First-principles data

| crystal | symmetry | system | functional | remark | result | measured |
|---|---|---|---|---|---|---|
| MgHgSe2 | I-42d | - | r2SCAN+rVV10 | - | particle elongation (Gibbs–Wulff construction) 1.07; flatness of the Wulff polyhedron 1; largest {hkl} Wulff area fraction 61 %; area-weighted mean surface energy from the Wulff construction 0.46 J/m^2; formation energy of a 5-nanometer particle -0.725 eV atom⁻¹; sphericity of the equilibrium crystal shape 0.924 | - |
| titanium chromium carbide TiCrC2 | P63/mmc, No. 194 | - | PBEsol | - | area-weighted mean surface energy from the Wulff construction 2.82 J/m^2; largest {hkl} Wulff area fraction 44.9 %; flatness of the Wulff polyhedron 1; particle elongation (Gibbs–Wulff construction) 1.15; sphericity of the equilibrium crystal shape 0.95; formation energy of a 5-nanometer particle -0.310 eV atom⁻¹ | - |
| TlSb(PO4)2 | P-3 | - | r2SCAN+rVV10 | - | G 32 GPa; Young's modulus of elasticity 75 GPa | - |
| bismuth magnesium titanate | R3, No. 146 | - | r2SCAN+rVV10 | - | formation energy -2.3 eV atom⁻¹ | - |
| Sc5SbS4 | Immm, No. 71 | - | r2SCAN+rVV10 | - | G 56 GPa; Young's modulus of elasticity 140 GPa | - |
| Ba2Pb(AsO4)2 | R-3m, No. 166 | - | PBEsol | - | volumetric mass density 6.42 g cm⁻³; energy relative to competing phases 9 meV/atom | - |
| 8H-zinc sulfide(11-20) slab | - | - | r2SCAN | - | valence band maximum below the vacuum level 6.4 eV | ZnS (phase not stated): ionisation energy 7.6 eV |
| CaAcAl intermetallic | P63/mmc, No. 194 | - | r2SCAN | - | volumetric mass density 4.94 g cm⁻³; energy relative to competing phases -12 meV/atom; atomization energy per atom 3.32 eV atom⁻¹; N(E_F) 0.18 per eV per atom | - |
| mercury zinc oxide HgZn3O4 | Pmn21, No. 31 | Ag_i defect | r2SCAN | may include the filling of a band, with the framework broken | Ag binding energy (one added atom) -2.16 eV | - |
| YAB (YAB) | - | - | a fit to the RPA's screening (on r2SCAN's bands) | - | range-separation parameter μ 1.49 Å⁻¹ | - |
| B2 FeCo | Pm-3m | (110) surface | RPBE | - | specific surface energy 2.1 J/m^2 | - |
| Cu2MgSiSeS3(001) slab | Cm, No. 8 | - | r2SCAN | - | specific surface energy 0.4 J/m^2 | - |
| lead zinc fluoride PbZnF6 | R-3, No. 148 | - | r2SCAN+rVV10 | - | volumetric mass density 6.07 g cm⁻³; energy relative to competing phases -22 meV/atom; atomization energy per atom 3.58 eV atom⁻¹ | - |
| Hf3ZrO8 | I-42m | (112) surface | r2SCAN | - | specific surface energy 1.4 J/m^2 | - |
| BiVO4 | Pbcn | - | HSE06 | - | computed band-gap energy 3.9 eV | - |
| YCu4Ag intermetallic | F-43m, No. 216 | - | r2SCAN | - | atomic volume 15 Å3/atom | - |
| MgGaF5 | C2/c | - | r2SCAN | - | volumetric mass density 3.80 g cm⁻³; energy relative to competing phases 66 meV/atom; atomization energy per atom 4.51 eV atom⁻¹ | - |
| Mn2Fe3Al4 intermetallic | I4/mmm, No. 139 | - | r2SCAN | - | maximum magnetic moment on an individual atom 2.92 μ_B; saturation magnetisation μ_0M_s 0.00 T; Fermi-level spin polarization magnitude 0.00 %; energy of the lowest non-ferromagnetic order relative to the ferromagnetic state -92 meV per magnetic atom | - |
| magnesium zirconium nitride MgZrN2 | I41/amd, No. 141 | (001) slab | r2SCAN+rVV10 | - | specific surface energy 1.5 J/m^2 | - |
| cubic ceria | - | V_O defect | the study of a defect in HSE06 (with r2SCAN's lattice and size correction) | - | depth of the deepest anion vacancy level from the nearest band edge (HSE06) 0.50 eV | - |
| Ca4Mn3SbO12 | P-1, No. 2 | - | r2SCAN+U | - | volumetric mass density 4.83 g cm⁻³; energy relative to competing phases 18 meV/atom; N(E_F) 0.09 per eV per atom | - |
| VSiO3 | C2/c | - | r2SCAN+U | - | total magnetic moment per atom 0.0 μ_B/atom | - |
| MnFeGaO4 | Imma | - | r2SCAN+U | - | G 66 GPa; Young's modulus of elasticity 177 GPa | - |
| barium nickel tantalum oxide Ba7NiTa16O48 | C2, No. 5 | NM calculation | B3LYP | - | volumetric mass density 6.78 g cm⁻³ | - |